| Crystal | Symmetry | Theory | Result |
|---|---|---|---|
| ScNi7 | Fm-3m | DFT-r2SCAN | total magnetic moment per atom 0.42 μB per atom |
| MgZr2Ni2 | P4/mbm | DFT-r2SCAN | Zr 4d PDOS per atom integrated over occupied states 3.3; centroid of the occupied Zr 4d PDOS (E_F = 0) -2.06 eV; Ni 3d PDOS per atom integrated over occupied states 8.8; centroid of the occupied Ni 3d PDOS (E_F = 0) -2.19 eV |
| Na2Tl3GaBr6 | C2/m | r2SCAN + spin-orbit coupling | magnitude of the valence-band spin splitting 0.00 meV; spin-splitting parameter α of the valence band 0.00 eV Å; magnitude of the conduction-band spin splitting 0.00 meV; coefficient α of the linear-in-k spin splitting in the conduction band 0.00 eV Å |
| Zr9Nb4O3 | P63/mmc | DFT-r2SCAN | plasma energy 1.97 eV; root mean square (RMS) electron velocity on the Fermi surface 2.19 ×10⁵ m/s; λ × ρ_0 29.3 ×10⁻¹⁶ Ω m²; ω_p,min 1.91 eV; maximum plasma energy ħω_p 2.09 eV; resistivity–mean free path product along the best axis 23.7 ×10⁻¹⁶ Ω m² |
| Mo2Ir5Pd | Amm2 | DFT-r2SCAN | Mo 4d PDOS per atom integrated over occupied states 5.1; centroid of the occupied Mo 4d PDOS (E_F = 0) -3.67 eV; Ir 5d PDOS per atom integrated over occupied states 7.8; centroid of the occupied Ir 5d PDOS (E_F = 0) -3.94 eV; Pd 4d PDOS per atom integrated over occupied states 9.1; centroid of the occupied Pd 4d PDOS (E_F = 0) -4.31 eV |
| Ta3MoMn8 | P3m1 | DFT-r2SCAN | ρλ along the worst axis 37.2 ×10⁻¹⁶ Ω m² |
| Zn2GeSiAs4 | I-42m | r2SCAN + spin-orbit coupling | bandgap (r2SCAN, SOC included) 0.00 eV |
| Mg5PdIn4 | P4/mmm | DFT-r2SCAN | minimum Mg–Pd interatomic distance 2.74 Å; minimum Mg–In interatomic distance 3.14 Å |
| SrAg5Te4 | Immm | r2SCAN+rVV10 | mean net atomic charge of Ag from Bader analysis 0.16 e; mean net atomic charge of Sr from Bader analysis 1.45 e; mean net atomic charge of Te from Bader analysis -0.56 e |
| AlBr3 | C2/m | r2SCAN+rVV10 | conduction-band effective mass 0.93 m_e |
| LaNi9Ge4 | I4/mcm | DFT-r2SCAN | ε_1 at 633 nm -2.7; imaginary dielectric function ε_2(633 nm) 17 |
| Ni2(SO4)3 (nickel(III) sulfate) | C2/c | r2SCAN+U | mean net atomic charge of Ni from Bader analysis 1.53 e; mean net atomic charge of S from Bader analysis 4.12 e; mean net atomic charge of O from Bader analysis -1.28 e |
| BaFeAl3 | Pm-3m | DFT-r2SCAN | unscreened Drude plasma frequency ħω_p 2.22 eV; first (lowest) plasmon energy 12.27 eV; absorptance averaged over the solar spectrum in the opaque limit 55 %; daylight transmittance of a 10 nm film 19 %; interband ε_2 averaged over 800–2500 nm 11 |
| RbHg2I | Cmcm | r2SCAN+rVV10 shifted to the HSE06 gap | refractive index n (λ → ∞) 2.62; high-frequency dielectric constant ε_∞ 6.84; refractive index n (λ = 589 nm) 3.79; double refraction at long wavelengths 0.242; birefringence at a wavelength of 589 nm 1.441; energy at which direct absorption first reaches 1 per micrometre 2.05 eV |
| Mg3P2 | Ia-3 | DFT-r2SCAN | 11 component of the elastic stiffness tensor in Voigt notation 97.7 GPa; 12 component of the elastic stiffness tensor in Voigt notation 43.7 GPa; 44 component of the elastic stiffness tensor in Voigt notation 42.9 GPa |
| ordered Y4Sn2.5Ge0.5 | I-4 | DFT-r2SCAN | Bader volume averaged over Y sites 18.1 Å³; Bader volume averaged over Sn sites 42.2 Å³; Bader volume averaged over Ge sites 37.4 Å³ |
| KInGeO4 | P21/m | r2SCAN + spin-orbit coupling | magnitude of the valence-band spin splitting 0.00 meV; spin-splitting parameter α of the valence band 0.00 eV Å; magnitude of the conduction-band spin splitting 0.00 meV; coefficient α of the linear-in-k spin splitting in the conduction band 0.00 eV Å |
| Ti3BO | Cmcm | DFT-r2SCAN | minimum Ti–O interatomic distance 2.02 Å; minimum Ti–B interatomic distance 2.24 Å |
| AgAu8Ga2 | C2/m | DFT-r2SCAN | interband ε_2 averaged over 800–2500 nm 66 |
| LiMoSiO4 | Cmcm | DFT-HSE06 | calculated smallest valence-to-conduction band separation at the same k-point 3.37 eV |
| SrLa5Ag6 | Cmmm | DFT-r2SCAN | perceptual lightness L* 77; a* value -8; b* (CIELAB color) 10; C* value in CIELAB color space 13 |
| Ca3Ir2C | C2/c | DFT-r2SCAN | mean net atomic charge of Ca from Bader analysis 1.35 e; mean net atomic charge of Ir from Bader analysis -1.51 e; mean net atomic charge of C from Bader analysis -1.03 e |
| SrMgPt2Ge2 | P-3m1 | DFT-r2SCAN | 11 component of the elastic stiffness tensor in Voigt notation 181 GPa; 12 component of the elastic stiffness tensor in Voigt notation 90.4 GPa; 13 component of the elastic stiffness tensor in Voigt notation 48.7 GPa; 33 component of the elastic stiffness tensor in Voigt notation 114 GPa; 44 component of the elastic stiffness tensor in Voigt notation 29.1 GPa; 14 component of the elastic stiffness tensor in Voigt notation 9.2 GPa |
| CeAuIn | P-62m | DFT-r2SCAN | absorptive part of the interband relative permittivity at 0.5 eV 32; absorptive part of the interband relative permittivity at 0.75 eV 32; absorptive part of the interband relative permittivity at 1 eV 40; absorptive part of the interband relative permittivity at 1.25 eV 40; absorptive part of the interband relative permittivity at 1.5 eV 29; absorptive part of the interband relative permittivity at 2 eV 21 |
| NbPd3 | P63/mmc | DFT-r2SCAN | absorptive part of the interband relative permittivity at 0.5 eV 27; absorptive part of the interband relative permittivity at 0.75 eV 21; absorptive part of the interband relative permittivity at 1 eV 22; absorptive part of the interband relative permittivity at 1.25 eV 34; absorptive part of the interband relative permittivity at 1.5 eV 29; absorptive part of the interband relative permittivity at 2 eV 43 |
| Co3RuIr4 | P4/mmm | DFT-r2SCAN | Bader volume averaged over Co sites 9.6 Å³; Bader volume averaged over Ru sites 12.5 Å³; Bader volume averaged over Ir sites 15.6 Å³ |
| FrLi(NH2)2 | P6222 | DFT-r2SCAN | Fr-site V_zz 28.3 ×10²¹ V/m²; electric field gradient asymmetry η at the francium nucleus 0.25; Li-site V_zz 0.158 ×10²¹ V/m²; electric field gradient asymmetry η at the lithium nucleus 0.62; Li quadrupolar coupling constant C_Q (absolute value) 0.152 MHz; frequency of the uppermost Li NQR line 0.081 MHz |
| CuSn2S4 | Fd-3m | DFT-HSE06 | calculated band gap with SOC 0.00 eV |
| ordered In2.5Ga0.5Sn2 | P4/mmm | DFT-r2SCAN | absorptive part of the interband relative permittivity at 3 eV 5.7; absorptive part of the interband relative permittivity at 5 eV 1.8 |
| LaZn4Si3 | P4/mmm | DFT-r2SCAN | 11 component of the elastic stiffness tensor in Voigt notation 128 GPa; 12 component of the elastic stiffness tensor in Voigt notation 72.0 GPa; 13 component of the elastic stiffness tensor in Voigt notation 55.4 GPa; 33 component of the elastic stiffness tensor in Voigt notation 161 GPa; 44 component of the elastic stiffness tensor in Voigt notation 73.9 GPa; 66 component of the elastic stiffness tensor in Voigt notation 43.4 GPa |
| HoSbO4 | P21/c | DFT-r2SCAN | electron effective mass along b 0.45 m_e; electron effective mass at 5° from the normal to the ab plane 0.52 m_e; effective electron mass at 5° to the a direction 0.59 m_e |
| K2Pd(OH)6 | R-3 | DFT-r2SCAN | mean atomic volume 9.9 Å3/atom |